Simulation summary

* 4H-silicon carbide, defect pair of a chlorine substitutional on carbon and fluorine in an interstitial position, 4H polytype, charge +1, spin 1/2, on the hexagonal site of C, about C1 symmetry, nucleus: Si with 4 C at 1.87 to 1.90 Å, 3.15 Å from the atom with the most spin: HSE06 (remark: the isotropic part lacks core polarization) weakest principal silicon-29 hyperfine coupling -22.6 MHz, ²⁹Si A-tensor principal component of second-largest magnitude -22.8 MHz, ²⁹Si HF tensor principal value Aii (largest in magnitude) -26.3 MHz
* elementary step H2* → 2H* on Ru(10-15) in the presence of 2.4 acac* per nm², 1.69 nm² cell, acac: acetylacetonate: optB88-vdW//rev-vdW-DF2 (remark: not checked against measurements; it may split as it lands) ΔE_rxn (species adsorbed separately) -0.53 eV
* near-interface Ga dangling bond with three N back-bonds at SiO2 on both polar faces of Al0.25Ga0.75N, 0.6 Å into the Al0.25Ga0.75N from interface 1, the metal face, (0001), of Al0.25Ga0.75N against SiO2, total charge 0, reaction: among the atoms of Ga-H + NH3, a step that breaks Ga-H, Ga-O and N-H and forms Al-N, Al-H, Ga-O and H-H: r²SCAN + harmonic transition-state theory (remark: one path at one site in one model; a more direct path may be much lower; the H2 is bound to the site; only H's modes are counted; no tunnelling; not checked against measurements) forward H/D kinetic isotope effect at 125 °C 2.9, forward H/D kinetic isotope effect at 400 °C 1.9, hydrogen/deuterium rate ratio of the back reaction at 125 °C 1.5, hydrogen/deuterium rate ratio of the back reaction at 400 °C 1.5
* rhenium atom replacing indium in a free-standing InSe monolayer: dielectric-dependent range-separated hybrid r²SCAN (remark: such values missed their lab check) (+/0) thermodynamic transition level above the valence band edge 1.22 eV, donor ionization energy (+/0) 1.96 eV, ε(+1/0) − E_vac -5.72 eV, acceptor ionization energy (0/-) 2.49 eV, (0/-) thermodynamic transition level below the conduction band edge 0.69 eV, ε(0/-1) − E_vac -4.46 eV